At the GGA-PBEsol level, CuPtF₆ [R3̄, No. 148] (uniaxial strain ∥ [0001]: -1%) shows a lowest optical phonon frequency at Γ (imaginary shown as negative) of 122.3 cm^-1.